rock-salt MgTe, (001) biaxial strain, ε = +1% by HSE => theoretical band gap 0.9 eV; vs experiment: unstrained MgTe (phase not stated): band gap = 3.49 eV
CaLaPdCu (Amm2) by WC => theoretical band gap 0.0 eV